| Crystal | Space group | Case | Functional | Remark | Result |
|---|---|---|---|---|---|
| gaseous HfCpF3 | - | name: (cyclopentadienyl)trifluorohafnium | ωB97X-D3(BJ) | - | stockholder (Hirshfeld) charge on Hf 0.81 e; Hirshfeld charge of the cyclopentadienyl ligand 0.05 e; net charge on each F atom from Hirshfeld population analysis -0.28 e |
| CH3N* → CH2N* + H* on Al/Rh-terminated RhAl(110) | - | - | harmonic transition-state theory on rev-vdW-DF2 | this method missed its lab check on barriers | lg(k_fwd/s⁻¹) at 200 °C 4.8; lg(k_fwd/s⁻¹) at 300 °C 6.1; lg(k_fwd/s⁻¹) at 400 °C 7.1; lg(k_rev/s⁻¹) at 300 °C, site-normalised, unit coverages 5.5 |
| gas-phase reaction Sn(NiPr2)4 → Sn(NiPr2)3 + NiPr2 | - | - | a collision-limit estimate on r2SCAN-D4//PBE0-D3(BJ) | not checked against measurements | upper bound on log10(k∞/s⁻¹) at 200 °C 5.8; upper bound on log10(k∞/s⁻¹) at 300 °C 8.7; upper bound on log10(k∞/s⁻¹) at 400 °C 10.6 |
| Au1 Sn2 | Pbca | r2SCAN-relaxed structure, a < b < c | r2SCAN with spin–orbit coupling | - | Sharvin conductance per unit area through the (001) plane 0.208 ×10¹⁵ S/m²; Sharvin conductance per unit area through the (100) plane 0.267 ×10¹⁵ S/m²; Sharvin conductance per unit area through the (010) plane 0.261 ×10¹⁵ S/m²; Sharvin conductance per unit area through the (110) plane 0.269 ×10¹⁵ S/m²; Sharvin conductance per unit area through the (101) plane 0.260 ×10¹⁵ S/m²; Sharvin conductance per unit area through the (011) plane 0.250 ×10¹⁵ S/m² |
| a-InGaZnO (In:Ga:Zn = 2:1:1) | - | O atom (bonded to 1 In, 1 Ga and 1 Zn; 2.07 Å from the defect) at interstitial H (charge +1; as a hydroxyl; nearest metals In at 2.6 Å, In at 2.8 Å, Ga at 2.8 Å, In at 2.9 Å and Ga at 3.1 Å) | r2SCAN | not checked against measurements; a learned potential made the glass; without the cell's charged background, about 0.2 eV higher per unit of positive charge; with the core hole its sign may differ | initial-state oxygen 1s core-electron binding energy minus its mean value in the film without defects 0.26 eV; initial-state ΔBE(O 1s) vs. the same atom without the defect 0.33 eV |
| polar Pca2₁ HfO2 containing Al on 6.25% of cation sites together with compensating O-site vacancies on 1.56% of O sites | - | (111) film, in-plane biaxial strain -1%, a single quasi-random Hf30Al2O63 configuration | r2SCAN+rVV10 | - | mass density 10.253 g/cm³; effective frequency of the polar phonons 292 cm^-1 |
| an isolated pair of neutral C and Rb atoms | - | lowest electronic state found, spin-unrestricted | scalar-relativistic r2SCAN | - | net number of unpaired spins at a separation of 0.125 Å 1; net number of unpaired spins at a separation of 0.15 Å 1; net number of unpaired spins at a separation of 0.2 Å 1; net number of unpaired spins at a separation of 0.25 Å 1; net number of unpaired spins at a separation of 0.3 Å 1; net number of unpaired spins at a separation of 0.35 Å 1 |
| Ag (single atom) / free-standing pristine 1L 1H-MoSe2 | - | - | r2SCAN+rVV10 | this method missed its lab check | binding energy at the global-minimum site with respect to the free atom, positive if bound 0.84 eV; saddle-point energy for passing through, measured from the free-atom limit 3.19 eV; energy relative to bulk Ag at its deepest site 2.32 eV; ETS for penetration vs. bulk Ag 6.35 eV |
| GaMe3 adsorbed on hydroxylated wurtzite ZnO(0001), with 5.6 bridging OH per nm² | - | coverage 0.92 per nm², reacted: split into GaC2H6 (on O) and CH3 (on Zn), 1 Ga-C bond opened | RPBE-D3//r2SCAN+rVV10 | not checked against measurements; the slab has an unscreened polarization field; other products may be lower | energy of reactive adsorption from the gas phase, negative for exothermic adsorption -2.17 eV |
| α-cristobalite SiO2(101) surface with 4.9 single silanols/nm² | - | etch step (*O)3Zr(OH) + HCl(g) → (*O)3ZrCl + H2O(g) (HCl replacing OH; Zr in place of the reacting Si atom), A_cell = 1.63 nm² | r2SCAN+rVV10 | - | outward surface dipole change per cell from before to after the step, with any gas-phase product removed -0.12 e Å |
| Al3Sc (scandium trialuminide) | Pm-3m | free-standing (111) slab, 0.47 nm thick,, 2 atomic layers thick, [1-21] transport direction, T = 300 K | PBEsol on rescaled r2SCAN geometries | not checked against measurements | ballistic-limit G/W 5.20 G₀/nm; ballistic Landauer conductance per cross-sectional area G/A 0.857 ×10¹⁵ S/m²; specific ballistic conductance (G/A) divided by its bulk value 1.51; (σ/τ)/(σ/τ)_bulk at equal constant τ 0.730 |
| one adsorbed Ti atom on an Al(111) substrate | - | - | RPBE | the same calculation in r2SCAN+rVV10 missed its lab check on barriers | surface migration energy by the hopping mechanism, easiest direction 0.151 eV |
| oxygen vacancy (V_O) in the vicinity of the SiO2/Si(110) interface | - | 0.6 Å into a-SiO2 from interface 2, 2 Si neighbors (EF = E_VBM of Si, μ set by O2 molecules) | r2SCAN | one site in one model; not checked against measurements | formation energy, charge state +1 7.28 eV; formation energy, charge state 0 4.56 eV |
| dissociation of adsorbed IrO3 into adsorbed IrO2 and O on Ir(211) | - | - | optB88-vdW//rev-vdW-DF2 | the same calculation in rev-vdW-DF2 missed its lab check | reaction barrier measured from the adsorbed reactant 0.35 eV |
| CH2CHCO/Ru(0001) adsorption system | - | - | r2SCAN+rVV10//rev-vdW-DF2 | the same calculation in rev-vdW-DF2 missed its lab check; some starts fell apart, so it may be short-lived | formation energy E_f with respect to gaseous CH4, H2O and H2 2.61 eV |
| an isolated pair of neutral Al and I atoms | - | lowest electronic state found | scalar-relativistic r2SCAN | - | HOMO eigenvalue at an interatomic distance of 2 Å -5.04 eV; HOMO eigenvalue at an interatomic distance of 2.2 Å -5.43 eV |
| gas-phase ion-pair formation e⁻ + W(CO)(PH3) → W(PH3)⁻ (rearranged) + CO⁺ + e⁻ | - | - | r2SCAN-D4//ωB97X-D3(BJ) | not checked against measurements | thermochemical reaction threshold ΔE(0 K) 13.96 eV |
| Ir1 Sb1 | P63/mmc | r2SCAN lattice parameters and atomic positions | LAK + Boltzmann transport with a constant relaxation time | the same calculation in r2SCAN missed its lab check on Hall coefficients for a constant mean free path; the lattice has imaginary phonons at 295 K in one or more functionals; a component's sign depends on the scattering that is assumed | low-field Hall coefficient R0 for H ∥ a at T = 295 K 0.583 ×10⁻¹⁰ m³/C; ordinary weak-field Hall coefficient at 295 K with the field along the c axis (negative for electron-like carriers) 1.94 ×10⁻¹⁰ m³/C; direction-averaged initial slope dρ_H/dB of the ordinary Hall resistivity at 295 K (negative if electron-like) 1.03 ×10⁻¹⁰ m³/C |
| Pca2_1 HfO2:(Y,Ti) with 6.25% Y and 3.12% Ti on the cation sublattice and 1.56% charge-compensating V_O on the O sublattice | - | no applied stress, Hf29Y2TiO63 quasirandom supercell (one configuration), homogeneous reversal via polar-spacer layer interchange | r2SCAN | not checked against measurements | energy of the switched state relative to the initial state, with the dopant sites unchanged 7.3 meV per formula unit; Psp (half the switching charge along c) 47.8 μC cm⁻² |
| beta-trisilicon tetranitride | - | Fe_Si, charge -1, spin 5/2, about Cs symmetry, nucleus: Fe with 4 N at 1.89 to 1.90 Å, part of the defect and with the most spin | PBEsol on HSE06 geometries | transition-metal guests' couplings missed their lab check; the orbital term is left out, and may be large | A_iso(⁵⁷Fe) -11.4 MHz; anisotropic ⁵⁷Fe hyperfine coupling constant b (A∥ = a + 2b) 0.35 MHz |
| an isolated pair of neutral Mg and Ta atoms | - | lowest electronic state found, spin-unrestricted | scalar-relativistic ωB97M-V | unlike r2SCAN's | net number of unpaired spins at a separation of 0.3 Å 1; net number of unpaired spins at a separation of 0.6 Å 1; net number of unpaired spins at a separation of 2.4 Å 3; net number of unpaired spins at a separation of 2.6 Å 3 |
| Σ17 [001] symmetric tilt grain boundary on the (410) plane of rocksalt TaC | - | - | r2SCAN | - | largest interstitial void radius, measured to the nearest nucleus 2.94 Å |
| gas-phase dissociative electron attachment e⁻ + BiMe → Bi + CH3⁻ | - | - | ωB97M-V//ωB97X-D3(BJ) | not checked against measurements | thermochemical reaction threshold ΔE(0 K) 1.77 eV |
| bare TiN(100) | - | O atom (bonded to H and C, and to Ti of the surface; donating an H bond to N) of intact adsorbed BuOH, coverage 0.86 per nm² | r2SCAN ΔSCF on r2SCAN+rVV10 geometries | its lab check passed, but had no case like this; the hole is probably overscreened in this small cell | O 1s core-level binding energy (CLBE, Fermi-level reference, aligned to one measured peak) 534.31 eV |